First-principles data

With LAK on r2SCAN geometries, we obtain for an H atom (neighbours Ga at 1.72 Å (which has 4 O), Ga at 1.78 Å (4 O); nearest O at 2.48 and 2.53 Å) at an O vacancy holding one H (charge -1; as H on metal; the missing O was bonded to 3 Ga; nearest metals Ga at 1.8 Å, Ga at 1.9 Å, Ga at 2.4 Å, Ga at 3.3 Å and Ga at 3.6 Å) in amorphous Ga2O3 (remark: such values missed their lab check, which had only other elements; a learned potential made the glass; metals trap two of the electrons, and in HSE06 such forms are almost never as stable as charge +1) a ²H quadrupole coupling constant C_Q of 0.082 MHz and a ηQ of 0.05.
Calculations on Al(CH3) on Rh(111) with r2SCAN+rVV10//rev-vdW-DF2 (remark: the same calculation in rev-vdW-DF2 missed its lab check; the slab's lower magnetic state isn't used) yield a formation energy (reference species: Al(s), CH4(g), H2(g)) of -1.39 eV.
Calculations on the gas-phase reaction MoOCl4 + H2O → MoOCl3(OH) + HCl with r2SCAN-D4//PBE0-D3(BJ) (remark: not checked against measurements) yield a reaction enthalpy at 298 K of 6.6 kJ mol⁻¹.
Calculations on a metal with a share of the trapped electrons at an O vacancy holding one H (charge -1; with two electrons trapped on metals) in amorphous Ga-Zn oxide (Ga:Zn = 5:1) with r2SCAN ΔSCF (remark: not checked against measurements; a learned potential made the glass; most sites are probably less stable than at charge +1) yield a site-to-site variation (1σ) in the Ga 2p core-level shift across the 12 sites where the atom in question is Ga of 0.17 eV.
With r2SCAN+rVV10//PBE0-D3(BJ), we obtain for the gas-phase reaction Al(dmap)(CH3)2 → Al(dmap) + C2H6 (dmap: 1-dimethylamino-2-propoxide) (remark: not checked against measurements) a reaction enthalpy at 298 K of 185.1 kJ mol⁻¹.
Calculations on the gas-phase dissociative ionization e⁻ + SiH2Me → SiH2⁺ + CH3 + 2 e⁻ with ωB97M-V//ωB97X-D3(BJ) (remark: not checked against measurements) yield a thermochemical threshold at 0 K of 11.71 eV.
Calculations on ion-pair production in the gas phase (e + GeCl2I2 → GeClI2⁺ + Cl⁻ + e) with B2GP-PLYP-D3(BJ)//ωB97X-D3(BJ) (remark: not checked against measurements) yield a thermochemical threshold at 0 K of 7.82 eV.
Calculations on an O atom (bonded to 1 In and 3 Zn; 3.02 Å from the defect) at interstitial H (charge -1; as H on metal; nearest metals Zn at 1.6 Å, In at 2.1 Å, In at 3.1 Å, In at 3.6 Å and Zn at 3.6 Å) in In-Zn-O in the amorphous phase (In:Zn at. ratio 2:1) with LAK on r2SCAN geometries (remark: such values missed their lab check; a learned potential made the glass; usually not the lowest form at this charge; the sign means little, as η is near 1) yield a ¹⁷O C_Q of 1.92 MHz.
Calculations on an O atom (in CH3O; bonded to C, and to 3 Mo of the surface) of the adsorbed product of the step MeOH → OMe* + H* (MeOH dissociates at a bond to H) on Mo(110) surface with a 1/2 ML (2×1) oxygen overlayer in threefold sites (surface coverage 0.89 nm⁻²) with r2SCAN ΔSCF on r2SCAN+rVV10 geometries (remark: the product may have lower forms) yield an O 1s BE (vs. EF, one-point calibration to experiment) of 531.94 eV.
With DD-PBE0 on HSE06 geometries, we obtain for a Cl(As) center in cubic gallium monoarsenide (charge +1, spin 1/2, about C3v symmetry, nucleus: Ga with 3 As at 2.45 to 2.46 Å, with the most spin) (remark: this charge is never the stable one; the isotropic part lacks core polarization) a Fermi contact term for ⁶⁹Ga of 1890 MHz and an axial hyperfine coupling constant b of ⁶⁹Ga (with A∥ = a + 2b) of 67.7 MHz.
Calculations on L12 zirconium trialuminide with PBEsol (remark: not checked against measurements) yield a squared free-carrier (Drude) plasma energy of 45.2 eV².
With r2SCAN on HSE06 geometries, we obtain for vanadium (V, which isn't a vacancy) on Ga's site in InGaZnO4 in P2/m (Ga and Zn ordered in rows, charge +1, spin 1/2, about Cs symmetry, nucleus: O with 1 V at 1.71 Å and 2 Zn at 2.05 Å, 1.71 Å from the atom with the most spin) (remark: in a test radical the isotropic part was over 25% off the all-electron value) an isotropic part of the ¹⁷O hyperfine tensor of 9.76 MHz and a ¹⁷O anisotropic hfi parameter (A∥ − a)/2 of 1.92 MHz.
Calculations on the elementary step CF2C(O)CHC(CF3)O* + * → CF2C(O)CHC(CF2)O* + F* on Cu(111) with harmonic transition-state theory on r2SCAN+rVV10//rev-vdW-DF2 (remark: the same calculation in rev-vdW-DF2 missed its lab check on barriers) yield a log10 of the forward rate constant in s⁻¹ at 200 °C of 4.4, a log10 of the forward rate constant in s⁻¹ at 300 °C of 5.9, a log10 of the forward rate constant in s⁻¹ at 400 °C of 7.0 and a log10(k_rev/s⁻¹) at 300 °C, per site at unit coverages of 5.4.
Calculations on a free-standing (101) film of 3 cation layers cut from tetragonal (P42/nmc) HfO2 (indexed on a 3.6 × 3.6 × 5.2 Å cell, in-plane lattice relaxed, with areas as cut, bare) with LDA on r2SCAN+rVV10 geometries (remark: not checked against measurements) yield a parent-crystal ΔE vs. bulk monoclinic (P21/c) of 114.6 meV per cation.
With PBE0-D3(BJ)//ωB97X-D3(BJ), we obtain for e + SbBr3 → Br + SbBr2+ + 2e (dissociative ionization, gas phase) (remark: not checked against measurements) a thermochemical threshold at 0 K of 10.87 eV.
Calculations on the reaction N-H* + Ru(C6H6)(chd) → N-Ru(chd)(C6H6·H)* (Ru(C6H6)(chd) = (benzene)(1,3-cyclohexadiene)ruthenium) on amorphous Si3N4 with 4.3 NH2 and 4.3 NH per nm² (1.16 nm² cell) with ωB97M-V//r2SCAN+rVV10 (remark: not checked against measurements; its edge-sharing tetrahedra may be unusually reactive; one patch of a glass that a learned potential made; the slab has a lower form) yield an adsorbed-product state energy with respect to the isolated reactants (with annealing of the surface) of 0.85 eV.
Calculations on Ru(CO)3 + SiH2Cl2 → RuH(SiHCl2)(CO)3 (gas phase, oxidative addition) with PBE0-D3(BJ)//ωB97X-D3(BJ) (remark: the same calculation in ωB97M-V missed its lab check on transition metals' reaction enthalpies) yield an enthalpy of reaction at 298 K of -187.0 kJ mol⁻¹.
Calculations on (Zn, Si)-codoped w-GaN with Zn on 8.33% and Si on 8.33% of cation sites ((0001) film, -2% biaxial strain, one Ga40Zn4Si4N48 SQS) with LDA (remark: the same calculation in r2SCAN+rVV10 missed its lab check) yield a high-frequency relative permittivity ε∞ perpendicular to c of 5.50 and an ε∞ parallel to c of 5.88.
With r2SCAN, we obtain for an extra Sn atom in organosilicate glass (SiCOH) with two methyl groups to three Si (charge +1, Fermi level at mid-gap, mean over cells' lowest sites) (remark: not checked against measurements; the glass is a bond-switching model) a heat of solution relative to bulk Sn of 2.50 eV and an E_sol vs. isolated Sn atom of -0.63 eV.
Calculations on a V(O) center in wurtzite beryllium monoxide in P6_3mc, #186 (most stable geometry for each charge state) with DD-r2SCAN (remark: not checked against measurements) yield a relaxation volume of the defect with charge +2, electron chemical potential at the VBM of 5.4 Å3, a relaxation volume at charge +2, Fermi level at the bottom of the conduction band of 21.7 Å3, a change in formation energy per unit tensile biaxial strain in the (001) plane for charge state +2 with the Fermi level at the valence band maximum of -53 meV/% and a strain coefficient of the formation energy for uniaxial stress along [100], tension positive, charge state q = +2, EF = VBM of -20 meV/%.
With rev-vdW-DF2, we obtain for the sublimation Ga2(C2H4S2)2(Me)2(s) → Ga2(C2H4S2)2(Me)2(g) (C2H4S2 has SMILES [S-]CC[S-]) (P-1 phase, molecular solid, 1 formula unit in each primitive cell) (remark: this method missed its lab check on differences between like compounds; a free molecule has an imaginary mode) a ΔE_ZPE (gas minus crystal) of -4.7 kJ mol⁻¹.
With r2SCAN + dilute-defect thermodynamics with r2SCAN vibrations, we obtain for Si on Ni's site in Ni2Si in Pnma (site of multiplicity 4 and symmetry .m., lowest such form found) (remark: not checked against measurements) a log₁₀ of the thermal-equilibrium defect concentration per lattice site at 400 °C at exact stoichiometry of -17.2, a log₁₀ of the thermal-equilibrium defect concentration per lattice site at 400 °C for an 0.2 at.% Ni excess of -21.6 and a log₁₀ of the thermal-equilibrium defect concentration per lattice site at 400 °C for an 0.2 at.% Si excess of -4.2.
Calculations on the prereactive complex in the gas-phase abstraction reaction of MoI4 with SiH3 forming MoI3 and SiH3I (spin multiplicity 4) with r2SCAN-D4//ωB97X-D3(BJ) (remark: not checked against measurements) yield a H_rel (298 K, separated reactants as zero) of -62.7 kJ mol⁻¹.
With transition-state theory on r2SCAN+rVV10 (no better than guessing on published processes), we obtain for the initial uptake of tetrakis(dimethylamido)hafnium after the inhibitor 3-hexyne (100 Pa; a layer with a one-molecule gap in each cell wherever it stays) on W(110) (bare) versus β-phase Si3N4(0001) terminated by OH at 6.0 per nm² and NH at 6.0 per nm² (p_precursor = 10 Pa) (remark: this method missed its lab check on sticking probabilities; first steps on ideal surfaces, not a film's selectivity; the slab has a lower form; this approach missed its lab check on selectivity; uptake on W(110) is rough) a log₁₀ of the uptake-rate ratio of W(110) to hydroxylated Si3N4 at 150 °C of -7.4, a log₁₀ of the uptake-rate ratio of W(110) to hydroxylated Si3N4 at 250 °C of -8.1 and a log₁₀ of the uptake-rate ratio of W(110) to hydroxylated Si3N4 at 350 °C of -8.4.